r²SCAN+rVV10 gives H at an O vacancy near the interface of amorphous Al2O3 with SnO(001) (2.7 Å from interface 1 on the SnO side) (remark: one site in one model; shallow levels aren't counted; the passivant doesn't stay bonded at the defect; includes a wider rearrangement of the stack; its depth differs with its charge) a charge state stable throughout the band gap of SnO of 3 e.